formula  space group  theory  remark  E_f [eV per atom]
Hf4ZrC2N3  I4mm  PBEsol  -  -1.5
Ti4Hf2Ir4Co2Al3Ga  Fmm2  OFR2  doubtful: it includes the strain energy of another functional's geometry  -0.7
BaFe2P2O8  R-3  PBEsol  -  -2.2
Pt5Pd3Cr2  Pm, No. 6  HSE06  not the ground state; doubtful: the cell isn't fully relaxed  -0.2